orthorhombic V5Si(100) slab [Cmmm, orthorhombic], 8.1 Å thin film / r²SCAN / D(E) averaged from about 0.2 eV below to about 0.2 eV above EF 0.905 states/eV per atom
Zr3MoC2N2 [Cm], (010) surface, 8.0 Å film / HSE / D(E) averaged from about 0.2 eV below to about 0.2 eV above EF 0.273 states/eV per atom
VTi3C3N [R3m], (11-20) surface, 7.5 Å film / vdW-DF-cx / D(E) averaged from about 0.2 eV below to about 0.2 eV above EF 0.372 states/eV per atom
tetragonal Au2PtY(100) slab [I4/mmm, tetragonal], 4.1 Å thin film / SOGGA (remark: doubtful) / D(E) averaged from about 0.2 eV below to about 0.2 eV above EF 0.577 states/eV per atom